Computed values

According to HSE06 ΔSCF on r2SCAN+rVV10 geometries, a C atom (in CH3O3S; bonded to 3 H and S) of the adsorbed product of the step OH* + MeSO3H → O3SMe* + H2O on α-cristobalite SiO2 (101) with silanol number αOH = 4.9 nm⁻² (single silanols) (surface coverage 0.61 nm⁻²) (remark: not checked against measurements; the product may have lower forms) has a C 1s core-electron binding energy shift (ΔCEBE) from C attached to 3 H and one S in gaseous MsOH of -0.35 eV.